DFT results

vdW-DF3-opt1 gives Ag7Cu (space group I4/mmm) a density of electronic states g(E) within roughly 0.4 eV on either side of the Fermi level of 0.279 states/eV per atom.
OFR2 predicts that As substituting for Si (site 5 of 8) in GeSi8C (space group Imm2) (1 in 40) has a density of electronic states g(E) within roughly 0.4 eV on either side of the Fermi level of 0.135 states/eV per atom.
DFT (PBEsol) gives substitutional Mg on the Mo site in vanadyl molybdate (VMoO5) (space group P4/n, #85) (1 in 4) a density of electronic states g(E) within roughly 0.4 eV on either side of the Fermi level of 0.000 states/eV per atom, a total spin magnetic moment of the cell of 0.000 Bohr magnetons and a maximum site-projected spin moment of 0.000 Bohr magnetons.
DFT (r2SCAN) predicts that Sc6Te2Se (space group C2/m, #12) has a density of electronic states g(E) within roughly 0.4 eV on either side of the Fermi level of 0.788 states/eV per atom.
DFT (PBEsol) predicts that TiTaIr2 (space group P4/mmm) has a density of electronic states g(E) within roughly 0.4 eV on either side of the Fermi level of 0.642 states/eV per atom.
DFT (r2SCAN) predicts that Pt7In3 (space group P-1, #2) has a density of electronic states g(E) within roughly 0.4 eV on either side of the Fermi level of 0.502 states/eV per atom.
SCAN+rVV10 predicts that MgYAu4Zn2 (space group R-3m, #166) has a density of electronic states g(E) within roughly 0.4 eV on either side of the Fermi level of 0.344 states/eV per atom.
r2SCAN+SOC predicts that TiW4CN4 (space group Amm2, #38) has a density of electronic states g(E) within roughly 0.4 eV on either side of the Fermi level of 0.324 states/eV per atom.
DFT (PBEsol) predicts that neutral P on the Bi site in La2Sc2Bi2P (space group I4/mmm, #139) (35-atom cell) has a density of electronic states g(E) within roughly 0.4 eV on either side of the Fermi level of 0.892 states/eV per atom.
r2SCAN+SOC gives substitutional vanadium on the Nb site in Ti3NbN (space group R-3m, #166) (1 in 7) a density of electronic states g(E) within roughly 0.4 eV on either side of the Fermi level of 0.630 states/eV per atom.
rVV10 gives neutral Zr on the Ti site in ordered Zr0.5Ti0.5Te2 (space group P2/m, #10) (24-atom cell) a density of electronic states g(E) within roughly 0.4 eV on either side of the Fermi level of 0.460 states/eV per atom.
r2SCAN+D3(BJ) gives TiSnPt2Se8 (space group P3m1, #156) a density of electronic states g(E) within roughly 0.4 eV on either side of the Fermi level of 0.194 states/eV per atom.
HSE12s gives Nb2W5C7 (space group P-6m2, #187) a density of electronic states g(E) within roughly 0.4 eV on either side of the Fermi level of 0.273 states/eV per atom.
DFT (r2SCAN) predicts that neutral S on the Re site in MoReS2Te2 (space group Imm2, #44) (24-atom cell) has a density of electronic states g(E) within roughly 0.4 eV on either side of the Fermi level of 0.363 states/eV per atom.
DFT (PBEsol) predicts that substitutional Pt on the Cu site in Co3CuAl4 (space group P2/m, #10) (1 in 4) has a density of electronic states g(E) within roughly 0.4 eV on either side of the Fermi level of 0.569 states/eV per atom.
r2SCAN+rVV10 gives neutral Pd on the Hf site (site 1 of 3) in Hf5Co4Pd (space group P4/mmm, #123) (40-atom cell) a density of electronic states g(E) within roughly 0.4 eV on either side of the Fermi level of 0.606 states/eV per atom, a spin polarisation near the Fermi level of 19.47 % and a maximum site-projected spin moment of 1.456 Bohr magnetons.
DFT-LDA gives substitutional Ag on the Pd site in delta-Pd2Al3 (space group P-3m1, #164) (8.33% Ag) a density of electronic states g(E) within roughly 0.4 eV on either side of the Fermi level of 0.236 states/eV per atom.
DFT-LDA predicts that a neutral Se vacancy defect (6-fold site) in MgY3Sc3Se8 (space group R-3m, #166) (30-atom cell) has a density of electronic states g(E) within roughly 0.4 eV on either side of the Fermi level of 0.340 states/eV per atom.
r2SCAN+D3(BJ) gives substitutional Br on the Te site in LaYBiTe (space group R3m, #160) (1 in 7) a density of electronic states g(E) within roughly 0.4 eV on either side of the Fermi level of 0.482 states/eV per atom.
DFT (r2SCAN) gives Nb2WMo3 (space group Cmmm) a density of electronic states g(E) within roughly 0.4 eV on either side of the Fermi level of 0.520 states/eV per atom.
DFT (r2SCAN) predicts that a neutral Cu vacancy defect in CaCuBN (space group P4/nmm, #129) (32-atom cell) has a density of electronic states g(E) within roughly 0.4 eV on either side of the Fermi level of 0.270 states/eV per atom.
DFT (r2SCAN) gives Sc3Pd2 (space group R-3, #148) a density of electronic states g(E) within roughly 0.4 eV on either side of the Fermi level of 1.016 states/eV per atom.
optB88-vdW gives neutral Al on the Zn site in Ca5Zn2Al (space group Fmmm, #69) (32-atom cell) a density of electronic states g(E) within roughly 0.4 eV on either side of the Fermi level of 0.877 states/eV per atom.
DFT (r2SCAN) predicts that a neutral W vacancy (site 2 of 3) in Ta2W5Mo (space group Pbam) (32-atom cell) has a density of electronic states g(E) within roughly 0.4 eV on either side of the Fermi level of 0.526 states/eV per atom.